RPBE//r2SCAN+rVV10 predicts that the reaction HF(g) → HF(surface, split or whole) on rearranged form of amorphous SiO2 with F, after adsorbing 4.1 HF per nm² (1.45 nm² cell) (remark: not checked against measurements; a rebuilt layer, which a real surface needn't reach; one patch of a glass that a learned potential made) has a mean energy change of the reaction on going from zero to this coverage of -0.56 eV and a mean energy change of the reaction on going from 2.8 nm⁻² to this coverage of -0.66 eV.

r2SCAN+rVV10 predicts that the reaction O(g) → O(surface) on Ge(111), with one Cl on each top Ge atom, after adsorbing 7.2 O per nm² (1.25 nm² cell) (remark: this method missed its lab check on metals; a rebuilt layer, which a real surface needn't reach) has a mean energy change of the reaction on going from zero to this coverage of -5.10 eV.

HSE06//r2SCAN+rVV10 gives the reaction O(surface) + Cl2(g) → 2 Cl(surface) + 1/2 O2(g) on initially clean rutile GeO$_2$(110) with 0.9 O atoms per nm² each replaced by 2 Cl atoms (1.07 nm² slab cell) (remark: not checked against measurements; sensitive to the slab's thickness) a mean energy change of the reaction on going from zero to this coverage of -0.27 eV.

r2SCAN+rVV10 gives the reaction I(g) → I(surface) on InP(110) + 1.4 I/nm² (adsorbed on the bare surface) (1.47 nm² slab cell) (remark: this method missed its lab check on metals) a mean energy change of the reaction on going from zero to this coverage of -2.24 eV.

r2SCAN+rVV10 gives the reaction H2S(g) → S(surface) + H2(g) on TiN(100) + 5.6 S/nm² (adsorbed on the bare surface) (0.71 nm² slab cell) (remark: not checked against measurements; a rebuilt layer, which a real surface needn't reach) a mean energy change of the reaction on going from zero to this coverage of -0.68 eV.

RPBE//r2SCAN+rVV10 gives the reaction O(surface) + F2(g) → 2 F(surface) + 1/2 O2(g) on TiO$_2$-terminated (001) face of tetragonal SrTiO$_3$, bare to begin with, after each of 2.5 O per nm² is replaced by 2 F (1.21 nm² slab cell) (remark: not checked against measurements) a mean energy change of the reaction on going from zero to this coverage of -5.14 eV.

r2SCAN+rVV10 predicts that the reaction Cl(g) → Cl(surface) on 4H polytype SiC(11$\bar{2}$0), adsorbed Cl coverage 14.9 nm⁻² on the initially clean surface (1.07 nm² slab cell) (remark: this method missed its lab check on metals; a rebuilt layer, which a real surface needn't reach) has a mean energy change of the reaction on going from zero to this coverage of -3.24 eV.

RPBE//r2SCAN+rVV10 gives the reaction H(g) → H(surface) on initially bare ZrN(100), after adsorbing 9.5 H per nm² (0.84 nm² cell) (remark: not checked against measurements) a mean energy change of the reaction on going from zero to this coverage of -2.18 eV.

RPBE//r2SCAN+rVV10 gives the reaction Cl(g) → Cl(surface) on GaN(10$\bar{1}$0) + 6.1 Cl/nm² (adsorbed on the bare surface) (0.99 nm² slab cell) (remark: not checked against measurements; a rebuilt layer, which a real surface needn't reach) a mean energy change of the reaction on going from zero to this coverage of -2.48 eV.

r2SCAN+rVV10 predicts that the reaction O(surface) + 1/2 S2(g) → S(surface) + 1/2 O2(g) on initially bare α-Al2O3(1-102), after replacing 6.6 O per nm² by S (1.22 nm² slab cell) (remark: not checked against measurements; a rebuilt layer, which a real surface needn't reach) has a mean energy change of the reaction on going from zero to this coverage of 2.44 eV.

rev-vdW-DF2//r2SCAN+rVV10 gives the reaction 1/2 I2(g) → I(surface) on I/Si(100), coverage 13.5 I nm⁻², adsorbed on the clean p(2×2) buckled-dimer reconstruction (1.18 nm² slab cell) (remark: r2SCAN+rVV10 missed its lab check on metals; a rebuilt layer, which a real surface needn't reach) a mean energy change of the reaction on going from zero to this coverage of -0.97 eV and a mean energy change of the reaction on going from 10.2 nm⁻² to this coverage of -0.29 eV.

RPBE//r2SCAN+rVV10 gives the reaction O(surface) + 2 HCl(g) → 2 Cl(surface) + H2O(g) on initially clean monoclinic WO$_3$(001) with 2.8 O per nm² each replaced by 2 Cl (1.08 nm² slab cell) (remark: not checked against measurements) a mean energy change of the reaction on going from zero to this coverage of 0.40 eV and a mean energy change of the reaction on going from 1.8 nm⁻² to this coverage of 0.44 eV.

rev-vdW-DF2//r2SCAN+rVV10 predicts that the reaction 1/2 S2(g) → S(surface) on initially unpassivated tungsten (110) surface with sulfur adsorbed to an areal density of 14.2 atoms/nm² (0.85 nm² slab cell) (remark: r2SCAN+rVV10 missed its lab check; a rebuilt layer, which a real surface needn't reach) has a mean energy change of the reaction on going from zero to this coverage of -2.54 eV and a mean energy change of the reaction on going from 10.6 nm⁻² to this coverage of -0.60 eV.

HSE06//r2SCAN+rVV10 gives the reaction O(g) → O(surface) on initially bare Si0.5Ge0.5(100), with buckled dimers (p(2×2)), after adsorbing 6.5 O per nm² (1.23 nm² cell) (remark: r2SCAN+rVV10 missed its lab check on metals; a rebuilt layer, which a real surface needn't reach; one random arrangement of the alloy) a mean energy change of the reaction on going from zero to this coverage of -6.72 eV.

r2SCAN+rVV10 predicts that the reaction 1/2 F2(g) → F(surface) on initially unpassivated silver (111) surface with fluorine adsorbed to an areal density of 1.2 atoms/nm² (0.86 nm² slab cell) (remark: this method missed its lab check) has a mean energy change of the reaction on going from zero to this coverage of -2.92 eV.

RPBE//r2SCAN+rVV10 gives the reaction HCl(g) → Cl(surface) + 1/2 H2(g) on initially unpassivated tantalum (110) surface with chlorine adsorbed to an areal density of 13.0 atoms/nm² (0.92 nm² slab cell) (remark: r2SCAN+rVV10 missed its lab check) a mean energy change of the reaction on going from zero to this coverage of -1.08 eV.